Task: estimate the r²SCAN ΔSCF on r²SCAN+rVV10 geometries result for a C atom (in C2H5; bonded to 3 H and C) of reacted ZnEt2 (split into C2H5Zn (on Ge) and C2H5 (on Si)) on dimerized (100) surface of Si₀.₅Ge₀.₅ with (2×1) periodicity and one hydrogen atom adsorbed on each dimer atom (coverage 0.82 × 10¹⁴ cm⁻²) (remark: not checked against measurements; one random arrangement of the alloy; other products may be lower).
Answer: core-level C 1s binding-energy shift (relative to C bonded to 3 H and C in gaseous ZnEt2) -0.64 eV, initial-state part of the C 1s shift (relative to C bonded to 3 H and C in gaseous ZnEt2) 0.86 eV and final-state (screening) part of the C 1s shift (relative to C bonded to 3 H and C in gaseous ZnEt2) -1.50 eV

Q: What does RPBE//rev-vdW-DF2 give for AlH(CH₃)* dissociation into AlH* and CH₃* on the Al/Sc-terminated Al₃Sc(111) surface?
A: The intrinsic activation energy of the surface step, from the adsorbed reactant is 1.42 eV.

Q: What does rev-vdW-DF2 give for Si substituting for one Al atom at a depth of 2.2 Å in Al/Rh-terminated RhAl(110) (remark: this method missed its lab check on pure metals)?
A: The ΔE_sub (Si from Si(s), Al to Al(s)) is 0.48 eV and the seg. energy (ref. like site at depth 4.3 Å, negative favors this site) is -0.27 eV.

Task: estimate the B2GP-PLYP-D3(BJ)//ωB97X-D3(BJ) result for the gas-phase dissociative ionization e⁻ + Mo(NtBu)(OH) → Mo(NtBu) + OH⁺ + 2 e⁻ (remark: not checked against measurements; a ground state's spin is unsure; spin-contaminated).
Answer: 0 K thermochemical limit for the reaction 18.05 eV

Task: estimate the ωB97M-V//ωB97X-D3(BJ) result for the gas-phase dissociation SnMe3F → SnMe2F + CH3 (remark: not checked against measurements).
Answer: energy required to break the bond at T = 0 K 2.97 eV

Q: What does B3LYP-D4/C-PCM with no outer waters give for aqueous-phase [Co(C₃H₄N₂)₂(H₂O)₄]2+ (octahedral, quartet, ligand bound by 2 ring N, protonated at ring N ×2; ligand, in any protonation state: imidazole)?
A: The shortest bond length from Co to the ligand's ring N is 2.073 Å, the longest bond length from Co to the ligand's ring N is 2.086 Å, the shortest cobalt–water bond length is 2.152 angstrom and the largest Co–O_w bond distance is 2.190 angstrom.

Q: What does DFT-r2SCAN give for an O atom (of a hydroxyl; neighbours Ga at 1.95 Å (which has 4 O), Zn at 2.02 Å (4 O), Zn at 2.25 Å (5 O); H at 0.979 Å; 0.98 Å from the defect) at interstitial H (charge -1; as a hydroxyl; nearest metals Ga at 2.3 Å, Zn at 2.5 Å, Zn at 2.5 Å, Zn at 2.5 Å and Ga at 2.6 Å) in non-crystalline In–Ga–Zn oxide with [In]:[Ga]:[Zn] = 4:2:3 (remark: not checked against measurements; a learned potential made the glass; it may ionize in a larger cell; metals trap two of the electrons, and in HSE06 such forms are almost never as stable as charge +1; without the cell's charged background, about 0.2 eV higher per unit of positive charge; with the core hole its sign may differ)?
A: The initial-state ΔBE(O 1s) vs. the O mean in the defect-free film is 1.18 eV and the defect-induced initial-state shift in the O 1s binding energy of the same atom is 0.94 eV.

Task: estimate the DFT-r2SCAN result for As on Si's site next to Se on Si's site in diamond cubic Si [Fd-3m] (net spin 0 μB at charge +1 and 1 μB at charge 0) (remark: depends on the cell's size; this method missed its lab check).
Answer: (1+/0) level relative to the valence band maximum 0.65 eV and (1+/0) level's depth below the conduction band minimum 0.12 eV